Computed values

crystal	case	method	remark	result
non-crystalline InGaZnO$_{4}$ formed by cooling at 3 kelvin per picosecond	O atom (bonded to 1 In and 2 Ga; 3.89 Å from the defect) at an O vacancy holding one H (charge -1; as H on metal; the missing O was bonded to 1 In, 1 Ga and 2 Zn; nearest metals Zn at 1.6 Å, Zn at 1.9 Å, Ga at 2.2 Å, In at 2.6 Å and Ga at 3.0 Å)	r²SCAN	such values missed their lab check; a learned potential made the glass; metals trap two of the electrons, and in HSE06 such forms are almost never as stable as charge +1	electric quadrupole coupling constant C_Q of the O-17 nucleus 4.29 MHz; asymmetry η$_{Q}$ of the quadrupole coupling tensor 0.77
wurtzite Ga0.75Sc0.25N with Y on 8.33% of the cation sites	stress-free, one quasi-random Ga32Sc12Y4N48 cell	HSE06	not checked against measurements	kt² 11.4 %